r²SCAN+rVV10 predicts that a Pca2_1 Hf0.5Zr0.5O2 (101) slab in vacuum (8 cation layers) (Ps along c, interleaved Hf and Zr atomic layers, double-sided HCl adsorption, 3 per side per 37 Å² cell) (remark: not checked against measurements; it may have no barrier to the lower form; only metastable) has a change from the bulk in the spacing between cation layers 1 and 2 (counted from the polarization's positive face) of 3.0 %, a change from the bulk in the spacing between cation layers 2 and 3 (counted from the polarization's positive face) of 16.6 %, a change from the bulk in the spacing between cation layers 3 and 4 (counted from the polarization's positive face) of -7.5 %, a change from the bulk in the spacing between cation layers 4 and 5 (counted from the polarization's positive face) of 2.6 %, a change from the bulk in the spacing between cation layers 5 and 6 (counted from the polarization's positive face) of 0.9 % and a change from the bulk in the spacing between cation layers 6 and 7 (counted from the polarization's positive face) of 1.1 %.

r²SCAN+rVV10 gives an unsupported (100) nanosheet of 6 cation layers taken from the Pbcn polymorph of GeO2 (isostructural with α-PbO2) (indexed with a = 4.3 Å, b = 5.3 Å, c = 4.8 Å, coverage of 3 H2O per 25 Å² on each surface) (remark: not checked against measurements; some molecules are loosely bound and turn easily; sensitive to the arrangement of H) a change from the bulk in the spacing between cation layers 1 and 2 (counted from the face with the higher vacuum level) of 0.5 %, a change from the bulk in the spacing between cation layers 2 and 3 (counted from the face with the higher vacuum level) of -0.1 %, a change from the bulk in the spacing between cation layers 3 and 4 (counted from the face with the higher vacuum level) of 0.0 %, a change from the bulk in the spacing between cation layers 4 and 5 (counted from the face with the higher vacuum level) of -0.1 % and a change from the bulk in the spacing between cation layers 5 and 6 (counted from the face with the higher vacuum level) of 0.5 %.

r²SCAN+rVV10 predicts that a Pca2_1 HfO2 (101) slab in vacuum (10 cation layers) (polar c axis, bare surfaces) (remark: this method missed its lab check; it may have no barrier to the lower form; only metastable) has a change from the bulk in the spacing between cation layers 1 and 2 (counted from the polarization's positive face) of -25.0 %, a change from the bulk in the spacing between cation layers 2 and 3 (counted from the polarization's positive face) of 11.7 %, a change from the bulk in the spacing between cation layers 3 and 4 (counted from the polarization's positive face) of -2.9 %, a change from the bulk in the spacing between cation layers 4 and 5 (counted from the polarization's positive face) of 2.0 %, a change from the bulk in the spacing between cation layers 5 and 6 (counted from the polarization's positive face) of 1.3 % and a change from the bulk in the spacing between cation layers 6 and 7 (counted from the polarization's positive face) of 0.7 %.